HISS predicts that a missing O atom near the interface of Al2O3 with 4H-SiC(0001) (3.4 Å into the amorphous Al2O3 from interface 1, the Si face, (0001), of 4H-SiC against Al2O3, total charge +1, reaction: H in the O vacancy → the vacancy + H on a nearby anion) (remark: one path at one site in one model; may include a change elsewhere in the stack; the products have a lower arrangement; not checked against measurements) has a reaction energy of 1.56 eV.
HSE06 predicts that three-coordinated Ge defect (2 × Ge, 1 × O neighbors) near the interface of Ge(001) with Al2O3 (0.3 Å into the Ge from interface 2, the lower (001) face of Ge against Al2O3, total charge 0, reaction: Ge-H + H′2 → Ge-H′ + HH′) (remark: one path at one site in one model; not checked against measurements) has a reaction energy of 0.00 eV.
r2SCAN+rVV10 gives a Si dangling bond back-bonded to three C atoms near the SiO2/4H-SiC(11-20) interface (0.8 Å into the 4H-SiC from interface 1, total charge 0, reaction: Si-H + H2O → Si-OH + H2) (remark: one path at one site in one model; the reactants have a lower arrangement; the products have a lower arrangement; not checked against measurements) a reaction energy of 1.20 eV.
LC-ωPBE gives V_O near the interface of orthorhombic HfO2 with its (100) face on amorphous SiO2 (5.0 Å into the amorphous SiO2 from interface 1, total charge 0, reaction: Si-Si + a free H atom → Si• + H-Si, or a bridge of H) (remark: one path at one site in one model; an end point may not be fully relaxed; may include a change elsewhere in the stack; the path dips below its end; not checked against measurements) a reaction energy of -1.25 eV.